| Formula | Space group | Case | Functional | Remark | Result |
|---|---|---|---|---|---|
| NiPdPtAl | I-4m2 | - | r²SCAN | - | quadrupole coupling size (Al) 0.406 MHz; highest NQR line (Al) 0.122 MHz |
| Ba2In2O5 | Ima2 | La on Ba's site, in the growth that favours it most | r²SCAN with HSE06 band edges | further charges may be stable | formation energy with Fermi level in mid gap -0.62 eV |
| cobalt pyrophosphate | P21/c | at 300 K | r²SCAN+U | - | heat capacity weighted anharmonic linewidth percent of frequency 4.6 |
| Cu3VTe3S | R3m | - | HSE06 + SOC | - | undoped Seebeck coefficient (a, 600 K) 422 μV/K; undoped Seebeck coefficient (a, 900 K) 306 μV/K; undoped Seebeck coefficient (c, 600 K) 703 μV/K; undoped Seebeck coefficient (c, 900 K) 511 μV/K |
| Y3Si5 deposited on AlGaN2 (000-1) | - | - | r²SCAN | - | interface energy 0.37 J/m² |
| gold(III) phosphate | I-4 | - | r²SCAN | - | field gradient Vzz (Au) -4.13 ×10²¹ V/m²; field gradient's asymmetry (Au) 0.00; quadrupole coupling size (Au) 54.7 MHz; highest NQR line (Au) 27.3 MHz |
| B1 chromium nitride | - | - | r²SCAN | With all its spins parallel, the crystal lies 249 meV per spin above this order in r2SCAN, which is far more than in the model. So its spins don't follow the model, and none of these values can be relied on | Curie Weiss temperature -935 K |
| La8Ag2Au | C2/m | 197Au Mössbauer effect | r²SCAN | - | quadrupole splitting (Au) -0.48 mm/s; field gradient Vzz (Au) -4.10 ×10²¹ V/m²; field gradient's asymmetry (Au) 0.84 |
| CdAsP | I212121 | - | r²SCAN | - | rms displacement at 298 K (P, a) 0.092 Å; rms displacement at 298 K (P, b) 0.097 Å; rms displacement at 298 K (P, c) 0.095 Å |
| Ca3MnBr8 | R-3m | - | r²SCAN + SOC | - | orbital moments (spins along [1 −1 −4], Mn) 0.013 μB; orbital moments (spins along [110], Mn) 0.012 μB |
| cesium manganese bromide | P63/mmc | - | r²SCAN + SOC | - | orbital moments (spins along c, Mn) 0.013 μB; orbital moments (spins along a, Mn) 0.013 μB |
| RbOsTeO6 | P312 | 189Os Mössbauer effect | r²SCAN | - | quadrupole coupling (Os) 6.21 mm/s; field gradient Vzz (Os) 8.73 ×10²¹ V/m²; field gradient's asymmetry (Os) 0.13 |